Computed values

r²SCAN+rVV10 run on α-cristobalite SiO₂(101) slab terminated by 4.9 single Si–OH groups per nm² of surface, etch step (*O)3SiF + COF2(g) → (*O)2SiF2 + *OCOF (COF2 breaking the Si-O back bond), cell area 1.63 nm² (remark: this method missed its lab check on barriers) finished: energy barrier from the adsorbed reactants to the transition state = 1.91 eV, E_TS (relative to separated reactants) = 1.42 eV, reverse activation barrier = 1.43 eV
HSE06-D3(BJ)//r²SCAN+rVV10 with a ωB97M-V cluster correction run on Si(111) with a full layer of F, one on each top Si atom, etch step (*Si)3SiF + H(g) → (*Si)2SiHF + *Si• (H• breaking the Si-Si back bond), 1.15 nm² supercell (remark: r2SCAN+rVV10 missed its lab check on barriers; semilocal DFT tends to lower or remove radicals' barriers; the saddle may be that of another motion) finished: intrinsic activation energy (relative to the adsorbed reactant) = 0.06 eV, E_TS relative to the separated reactants = 0.07 eV, maximum energy climb along the reaction path, from any state to a later one = 0.07 eV